Calculations on an O atom (neighbours Ga at 1.89 Å (which has 5 O), Zn at 2.11 Å (5 O), In at 2.14 Å (5 O), In at 2.29 Å (5 O); 2.58 Å from the defect) at an O vacancy holding one H (charge +1; as H on metal; the missing O was bonded to 3 In and 1 Zn; nearest metals Zn at 1.8 Å, In at 2.2 Å, In at 2.3 Å, In at 2.5 Å and Zn at 3.0 Å) in amorphous form of InGaZnO4 with r2SCAN ΔSCF (remark: not checked against measurements; a learned potential made the glass; without the cell's charged background, about 0.2 eV higher per unit of positive charge) yield a core-level O 1s binding-energy shift (relative to its element's mean in the defect-free film) of 0.25 eV.